First-principles data

Compound & Symmetry & Case & experiment & Functional & Formation energy [eV per atom] \\
\hline
As2 Cr5 Mn1 & P$\bar{4}$m2 & non-spin-polarized & - & PBE & -0.04 \\
cesium fluoroborate & I4$_{1}$/amd & - & CsBF4 (Pnma): formation enthalpy = -1887.8 kJ/mol (298 K) & r²SCAN+rVV10 & -3.24 \\
lithium potassium molybdate & P6$_{3}$ & - & - & r²SCANh & -2.27 \\
Ca2 Cu1 Ge4 Ru3 & P$\bar{4}$m2 & - & - & r2SCAN & -0.48 \\
Hg1 N1 Ti3 & Pm$\bar{3}$m & - & - & r2SCAN & -0.97 \\
RbMnCoH5 & Imma & - & - & r2SCAN & -0.03 \\
Co1 Cs2 F6 Na1 & R$\bar{3}$m & - & - & r²SCAN+U & -2.76 \\
Ni1 Sc4 Te2 & I4/mcm & - & - & PBE & -0.79 \\
Fe3GaO6 & Pna21 & - & - & r2SCAN & -1.76 \\
Ba2 Mn1 Ni1 O6 & Fm$\bar{3}$m & - & - & r²SCAN+U & -2.04 \\
Cd1 Ga1 Pt1 & P4/nmm & - & - & r2SCAN & -0.50 \\
Cs2 F6 Mo1 V1 & P$\bar{3}$m1 & - & - & r²SCAN+U & -2.68 \\
In4 La1 Pt1 & P4/mmm & - & - & r2SCAN & -0.57 \\
CrF4 & Fdd2 & - & CrF4 (phase not stated): formation enthalpy = -298 kcal/mol (298 K) & r²SCAN+rVV10 & -2.63 \\
Be1 Ir1 Os1 Si1 Th1 & P2$_{1}$/m & non-spin-polarized & - & r2SCAN & -0.78 \\
C4 O3 Sb2 & P$\bar{3}$ & - & - & r²SCAN+rVV10 & -0.70 \\
Ruddlesden–Popper Sr3Ti2O7 & I4/mmm & - & - & PBE & -3.09 \\
As3 Rb1 Si3 & Pmn2$_{1}$ & - & - & r2SCAN & -0.31 \\
Co3 Ge1 & Fm$\bar{3}$m & - & - & r2SCAN & -0.02 \\
As1 Mn1 Nb1 & Pnma & - & - & PBE & -0.45 \\
Hf1 Ni4 P2 & P4$_{2}$/mnm & - & - & r2SCAN & -0.80 \\
C1 Lu2 Sb1 & P6$_{3}$/mmc & - & - & r2SCAN & -0.83 \\
Ni2 Si1 Th1 & R$\bar{3}$m & - & - & r2SCAN & -0.71 \\
SrSiN2 & Fd-3m & - & - & r²SCAN+rVV10 & -1.06 \\
La2Al2Br & R-3m & - & - & PBE & -0.90 \\
Al1 Cu1 & P2$_{1}$3 & - & Al1 Cu1 (C2/m): formation enthalpy = -9.8 kcal/mol (298 K) & r2SCAN & -0.17 \\
Sr2Mn2As2O & P21/m & - & - & r2SCAN & -1.46 \\
Rb2 Sc1 Sm1 Te4 & R$\bar{3}$m & - & - & r²SCAN+rVV10 & -1.54 \\
Na2 Ni1 O4 Ti1 & P2/c & - & - & r2SCAN & -2.29 \\
Mo4BP3 & Cmcm & - & - & r2SCAN & -0.58 \\
Ge1 Mn6 Pt1 & I422 & - & - & r2SCAN & -0.27 \\
Li4SiS4 & I-42m & - & - & r²SCANh & -1.31 \\